Calculated properties

Cr2SnSi3 [C2, No. 5] by PBEsol+DMFT → largest persistent d-electron local moment in the paramagnet 0.120 μ_B, instantaneous d-shell moment (maximum over sites) 1.922 μ_B
Mg2CuAs2O8 [P-1, No. 2], neutral missing oxygen atom (site 1 of 4), 26-atom supercell by PBEsol+DMFT → largest persistent d-electron local moment in the paramagnet 0.865 μ_B, instantaneous d-shell moment (maximum over sites) 0.943 μ_B
FeIr3 [Pm-3m] by PBEsol+DMFT → largest persistent d-electron local moment in the paramagnet 0.782 μ_B, instantaneous d-shell moment (maximum over sites) 2.012 μ_B
MgRh2Si [Fm-3m, No. 225] by PBEsol+DMFT → largest persistent d-electron local moment in the paramagnet 0.042 μ_B, instantaneous d-shell moment (maximum over sites) 1.091 μ_B, mass enhancement m*/m 1.077
CrAl [P4/nmm, No. 129], neutral interstitial hydrogen atom, 32-atom supercell by PBEsol+DMFT → largest persistent d-electron local moment in the paramagnet 0.185 μ_B, instantaneous d-shell moment (maximum over sites) 1.946 μ_B
AgCuTl2Cl6 [I4/mmm, No. 139] by PBEsol+DMFT → largest persistent d-electron local moment in the paramagnet 0.011 μ_B, instantaneous d-shell moment (maximum over sites) 0.321 μ_B
MnAl12 [Im-3, No. 204] by PBEsol+DMFT → largest persistent d-electron local moment in the paramagnet 0.230 μ_B, instantaneous d-shell moment (maximum over sites) 1.953 μ_B
TaMo2ReSe8 [Pmm2, No. 25] by PBEsol+DMFT → largest persistent d-electron local moment in the paramagnet 0.149 μ_B, instantaneous d-shell moment (maximum over sites) 1.766 μ_B
(001) CoSeS surface [P213, No. 198], d_slab = 5.6 Å by PBEsol+DMFT → largest persistent d-electron local moment in the paramagnet 1.069 μ_B, instantaneous d-shell moment (maximum over sites) 1.519 μ_B
TmNiSb [F-43m], (110) surface, 4.4 Å film by PBEsol+DMFT → largest persistent d-electron local moment in the paramagnet 0.046 μ_B, instantaneous d-shell moment (maximum over sites) 0.961 μ_B, mass enhancement m*/m 1.083
CrAu5 [Cmmm], Fe substituting for Cr, 1 in 4 by PBEsol+DMFT → largest persistent d-electron local moment in the paramagnet 4.473 μ_B, instantaneous d-shell moment (maximum over sites) 4.537 μ_B
CoIn2 [Fddd, No. 70] by PBEsol+DMFT → largest persistent d-electron local moment in the paramagnet 0.352 μ_B, instantaneous d-shell moment (maximum over sites) 1.415 μ_B, mass enhancement m*/m 1.494
Mg2Ni3O8 [C2/m, No. 12], substitutional platinum on the nickel site (site 1 of 2), 1/6 substitution by PBEsol+DMFT → largest persistent d-electron local moment in the paramagnet 0.043 μ_B, instantaneous d-shell moment (maximum over sites) 1.179 μ_B
C40 TiSi2 [P6222], (11-20) surface, 3.9 Å film by PBEsol+DMFT → largest persistent d-electron local moment in the paramagnet 0.225 μ_B, instantaneous d-shell moment (maximum over sites) 1.661 μ_B, mass enhancement m*/m 1.172
TiMo2TaS8 [P-6m2, No. 187] by PBEsol+DMFT → largest persistent d-electron local moment in the paramagnet 0.014 μ_B, instantaneous d-shell moment (maximum over sites) 1.741 μ_B
(001) CsTiTe2 surface [C2/c, No. 15], d_slab = 11.8 Å by PBEsol+DMFT → largest persistent d-electron local moment in the paramagnet 1.304 μ_B, instantaneous d-shell moment (maximum over sites) 1.866 μ_B